Simulation summary

YPd (No. 62) | r²SCAN (remark: metallic, and in good metals electrons carry most of the heat) | electronic thermal conductivity by Wiedemann Franz at 300 K 27.00 W/(m K) | Debye mean of the sound speeds 2.18 km/s | highest sound speed in any direction 4.47 km/s | lowest sound speed in any direction 1.60 km/s | acoustic impedance of a polycrystal 30.3 MRayl | least lattice thermal conductivity at 300 K by Cahill's model 0.54 W/(m K)